First-principles data

tetragonal AgMg2AlS4 in No. 121, (101) surface, terminated by half a layer of Ag over S, from the bulk band edges by DFT (r2SCAN) → ionization potential (IP) 6.18 eV
tetragonal Ca2CuFeO3S in No. 129, (001) surface, terminated by half a layer of Cu over S, from the bulk band edges by DFT (r2SCAN) → ionization potential (IP) 5.15 eV